Compound  Symmetry  Theory  Remark  Formation energy per atom [eV/atom]
CdZnPt2F12  P-1, triclinic  GGA-PBEsol  -  -1.78
InGaTiAs3  P3m1  WC  doubtful: it includes the strain energy of another functional's geometry  -0.18
Ag6SbBi  P-6m2, hexagonal  PET-MAD-S 1.6 (machine-learned potential)  -  0.16
ordered WSe1.5Te0.5  P3m1, trigonal  PET-OMat-S (machine-learned potential)  doubtful: it includes the strain energy of another functional's geometry  -0.38
MgNi2Sn  Fm-3m  GGA-PBEsol  doubtful: it includes the strain energy of another functional's geometry  -0.28
Li3SnC2  Imm2, orthorhombic  GGA-PBE  -  0.44
tetragonal BaSnF4  -  rev-vdW-DF2  -  -3.23
Cs2WBr3I3  R3m, rhombohedral  GGA-PBEsol  -  -1.05